- PtNiF2 (R-3m), (11-20) surface, 4.2 Å film: r2SCAN (remark: doubtful) net magnetic moment 0.6 μB per atom
- Cu2InSeS2 (Cc, #9), (010)-oriented surface, 5.8 Å film: r2SCAN mean distance to the nearest neighbour 2.285 Å, distance between the film's outermost nuclei 4.173 Å, shortest distance between two atoms 2.227 Å
- Ni2CuAl4 (C2/m, #12), Fe replacing Ni (site 2 of 2), 12.5% Fe: r2SCAN (remark: doubtful) density of states within about 0.4 eV of the Fermi level 0.303 states/eV per atom, spin polarisation near the Fermi level -1.01 %, net spin moment of the cell 1.573 μB, largest spin moment on one atom 1.448 μB
- Zr3Pd2In (P4/mmm, #123), neutral Pd-site vacancy, 24-atom cell, from the pure elements: AM05 (remark: doubtful: it includes the strain energy of another functional's geometry) formation energy 2.7 eV
- CaPdCuGa2 (I-4m2, #119), (100)-oriented surface, 8.5 Å film: r2SCAN mean distance to the nearest neighbour 2.560 Å, distance between the film's outermost nuclei 6.853 Å, shortest distance between two atoms 2.440 Å
- 2H-NbTe2 (P63/mmc), neutral Te-on-Nb antisite, 24-atom cell, Te-rich: mBEEF (remark: doubtful: it includes the strain energy of another functional's geometry) formation energy 1.2 eV
- Al2GeO5 (Pnnm, #58): r2SCAN hole mass (harmonic mean over directions) 2.785 m_e, median energy of the optical transitions 12.64 eV
- Co3AuSb12 (R-3, #148), neutral Sb-site vacancy (next to 2 Co), 32-atom cell: r2SCAN largest shift of a host atom 0.305 Å
- CoFe (Pm-3m, #221), Rh replacing Fe, 1 in 16: LDA density of states within about 0.4 eV of the Fermi level 1.008 states/eV per atom, spin polarisation near the Fermi level -59.00 %, net spin moment of the cell 66.97 μB, largest spin moment on one atom 2.592 μB
- Zn2HfO4 (Imma): GW (G0W0 from PBE) calculated widest gap near the Fermi level 3.701 eV, calculated gap between filled and empty levels 3.701 eV
- europium(II) iodide (Pbca, #61), Se replacing I (3-fold site), 1 in 16: PBEsol net spin moment of the cell 55 μB, largest spin moment on one atom 6.878 μB
- WPd3Cu2 (P4/mmm, #123), (110)-oriented surface, 3.9 Å film: r2SCAN+SOC (remark: doubtful: it includes the strain energy of another functional's geometry) surface energy 2.0 J/m²
- CdZn3S2Se2 (Amm2), As substituting for S (next to 2 Cd and 2 Zn), 12.5% As: PBEsol+D3(BJ) calculated widest gap near the Fermi level 0.889 eV, calculated gap between filled and empty levels 0.000 eV
- Zr2Sn2S7Se (Pm, #6), freestanding sheet, 2 layers: r2SCAN+D3(BJ) (remark: doubtful) hole mass (harmonic mean over directions) 0.454 m_e
- AgPbBr3 (Pm, #6), neutral Br-site vacancy (site 1 of 3), 35-atom cell, from the pure elements: PET-OMat-S (machine-learned potential) formation energy 2.2 eV
- Ir2MnTe6 (C2/m, #12), (010)-oriented surface, 5.9 Å film: PET-OMat-S (machine-learned potential) surface energy 0.8 J/m²
- ScHfIrCo (F-43m, #216), (110)-oriented surface, 6.7 Å film: r2SCAN density of states within about 0.2 eV of the Fermi level 0.636 states/eV per atom, spin polarisation near the Fermi level -5.75 %, largest spin moment on one atom 1.500 μB
- MoPt4Ni3 (C2/m, #12), Cu replacing Ni (next to 4 Mo and 8 Pt), 1 in 12: HSEsol largest spin moment on one atom 1.377 μB
- Ni3InSnSe2 (R-3m), neutral Sn-on-Ni antisite, 28-atom cell: PBEsol+DMFT largest lasting moment of a d shell in the paramagnet 0.093 μB, largest instantaneous moment of a d shell 0.979 μB
- Li2PdTeO6 (R3, #146), neutral Pd-site vacancy, 40-atom cell, from the pure elements: LDA (remark: doubtful: it includes the strain energy of another functional's geometry) formation energy 7.1 eV
- In4Sn (P4/nbm), (100) surface, 12.9 Å film: PBEsol surface energy 0.6 J/m²
- Mo4ReS9Te (Cm, #8): mBEEF (remark: doubtful: it includes the strain energy of another functional's geometry) formation energy -0.6 eV per atom
- Mn2Cl2BrI (Cm, #8), neutral Cl-site vacancy (site 1 of 2), 24-atom cell: SOGGA (remark: doubtful: the cell, or its vacuum, may be too small for this result) calculated widest gap near the Fermi level 1.045 eV, calculated gap between filled and empty levels 0.031 eV
- Ta2Ni3Ge (P63/mmc): r2SCAN density of states within about 0.4 eV of the Fermi level 1.168 states/eV per atom
- neptunium monophosphide (Pm-3m, #221): PBEsol calculated band gap 0.0 eV
- GaAlGe (F-43m, #216), (110)-oriented surface, 6.6 Å film: r2SCAN mean distance to the nearest neighbour 2.658 Å, distance between the film's outermost nuclei 4.848 Å, shortest distance between two atoms 2.603 Å
- IrRh2Al8 (P1, #1): r2SCAN lattice constant a 4.200 Å, lattice constant b 5.019 Å, lattice constant c 8.669 Å
- LiTaCoAl (F-43m, #216), neutral Al-on-Ta antisite, 32-atom cell, from the pure elements: PBEsol formation energy 0.7 eV
- Si4GeSn3 (P3m1, #156), neutral Si-site vacancy (site 3 of 4), 32-atom cell: BEEF-vdW density of states within about 0.4 eV of the Fermi level 0.141 states/eV per atom
- SrCuInSe3 (P2_1/m, #11), neutral In-site vacancy, 24-atom cell, from the pure elements: PBEsol formation energy 3.0 eV
- ScNi4Au (F-43m, #216): MACE-MPA-0 (machine-learned potential) volume 13 Å³ per atom
- CsBeCl3 (C2/m, #12): r2SCAN+D3(BJ) (remark: doubtful: it includes the strain energy of another functional's geometry) formation energy -2.0 eV per atom